## InP(110) surface without adsorbates, reaction Zn (adatom) + In (top layer) → Zn (top layer) + In (adatom) (an adatom's exchange into the top layer), A = 1.47 nm² per surface cell
rev-vdW-DF2//r2SCAN+rVV10 results
remark: not checked against measurements
reaction barrier: 1.05 eV
reverse barrier: 1.47 eV